Computed values

## Cs2PbCl2At2 (space group I4/mmm), +1% uniaxial strain along [110]
BEEF-vdW results
strain energy E_s: 0.280 meV/atom
uniaxial tensile stress (negative in compression): 0.201 GPa

## MnFe2Si (space group Fm-3m), +1.2% shear strain between [110] and [001]
MACE-MPA-0 (machine-learned potential) results
strain energy E_s: 0.734 meV/atom
τ: 1.806 GPa

## K2CdBr2Cl2 (space group C2/m, No. 12), (001) biaxial strain, ε = -2.25%
r2SCAN results
strain energy E_s: 2.486 meV/atom
average in-plane normal stress (+ tensile, − compressive): -0.588 GPa

## wurtzite aluminum nitride (space group P6_3mc, No. 186), (10-10) biaxial strain, ε = -1.2%
PBEsol results
strain energy E_s: 3.860 meV/atom
average in-plane normal stress (+ tensile, − compressive): -4.848 GPa

## θ-aluminum oxide, [100] axis strained uniaxially by +0.8%
PBEsol results
strain energy E_s: 0.300 meV/atom
uniaxial tensile stress (negative in compression): 1.500 GPa

## CsZnTlF4 (space group I4mm, No. 107), [001] axis strained uniaxially by +3%
optB88-vdW results
strain energy E_s: 2.006 meV/atom
uniaxial tensile stress (negative in compression): 1.168 GPa

## Ti2Pt2GeSi (space group R3m), -1.5% uniaxial strain along [0001]
SevenNet-0 (machine-learned potential) results
strain energy E_s: 0.794 meV/atom
uniaxial tensile stress (negative in compression): -0.962 GPa

## Cs2SrCdCl6 (space group Fm-3m, No. 225), +1.6% equibiaxial strain in (110), other strain components zero
PET-OMAD-S (machine-learned potential) results
strain energy E_s: 2.981 meV/atom
average in-plane normal stress (+ tensile, − compressive): 0.913 GPa

## Ga3P2Sb (space group I-4m2), +0.8% biaxial strain in the (001) plane
PBEsol results
strain energy E_s: 0.938 meV/atom
average in-plane normal stress (+ tensile, − compressive): 0.912 GPa

## TmBi2O4Br (space group P4/mmm, No. 123), (001) biaxial strain, ε = +0.75%
PBEsol+U results
remark: doubtful: the cells may be in different spin or electronic states, so their differences needn't come from the stated change
strain energy E_s: -132.3 meV/atom

## InSiTe3 (space group P-31m, No. 162), (0001) biaxial strain, ε = +2.4%
r2SCAN+D3(BJ) results
strain energy E_s: 10.95 meV/atom
average in-plane normal stress (+ tensile, − compressive): 2.239 GPa

## Ba6Se3TeS2 (space group C2/m, No. 12), (001) biaxial strain, ε = -3%
PET-OMat-S (machine-learned potential) results
strain energy E_s: 16.39 meV/atom
average in-plane normal stress (+ tensile, − compressive): -2.452 GPa

## Ga4AlP4Sb (space group Imm2), -3% biaxial strain in the (001) plane, other dimensions held
LDA results
strain energy E_s: 23.55 meV/atom
average in-plane normal stress (+ tensile, − compressive): -6.344 GPa

## Mg2In2O5 (space group R3m), +3% uniaxial strain along [0001], other dimensions held
PBEsol results
strain energy E_s: 6.958 meV/atom
uniaxial tensile stress (negative in compression): 5.624 GPa

## cubic calcium hexafluorozirconate (space group Fm-3m, No. 225), (001) biaxial strain, ε = +0.8%
r2SCAN results
strain energy E_s: 1.277 meV/atom
average in-plane normal stress (+ tensile, − compressive): 1.283 GPa

## Rb2TlI3 (space group Immm, No. 71), +1.5% equibiaxial strain in (001), other strain components zero
PET-OMat-S (machine-learned potential) results
strain energy E_s: 1.611 meV/atom
average in-plane normal stress (+ tensile, − compressive): 0.330 GPa

## Sr2Mg3O5 (space group Immm, No. 71), [001] axis strained uniaxially by -0.8%
PBEsol results
strain energy E_s: 0.507 meV/atom
uniaxial tensile stress (negative in compression): -1.599 GPa

## rhombohedral potassium niobium oxide (space group R3m, No. 160), (11-20) biaxial strain, ε = +0.8%
PET-OMat-S+D3(BJ) (machine-learned potential) results
strain energy E_s: 1.159 meV/atom
average in-plane normal stress (+ tensile, − compressive): 1.703 GPa

## CaMgSe2 (space group P4/mmm, No. 123), -1.5% equibiaxial strain in (100), other strain components zero
r2SCAN results
strain energy E_s: 4.978 meV/atom
average in-plane normal stress (+ tensile, − compressive): -2.263 GPa

## Rb2BiSbO4 (space group C2, No. 5), [100] axis strained uniaxially by +1.5%
CHGNet 0.3.0+D3(BJ) (machine-learned potential) results
strain energy E_s: 0.354 meV/atom
uniaxial tensile stress (negative in compression): 0.385 GPa

## rock-salt strontia (space group Fm-3m, No. 225), [110] axis strained uniaxially by +1%
SG4 results
strain energy E_s: 0.661 meV/atom
uniaxial tensile stress (negative in compression): 1.371 GPa

## CsCuSe (space group Cmcm, No. 63), +2.4% strain along the [100] axis, no transverse cell relaxation
r2SCAN results
strain energy E_s: 1.444 meV/atom
uniaxial tensile stress (negative in compression): 0.517 GPa

## In4NP3 (space group R3m, No. 160), +3% equibiaxial strain in (0001), other strain components zero
HSEsol results
strain energy E_s: 22.49 meV/atom
average in-plane normal stress (+ tensile, − compressive): 5.016 GPa

## delafossite YCuO2 (space group R-3m, No. 166), sheared by +4.5% between the [11-20] and [1-100] axes
PET-OMat-S+D3(BJ) (machine-learned potential) results
strain energy E_s: 6.565 meV/atom
τ: 2.908 GPa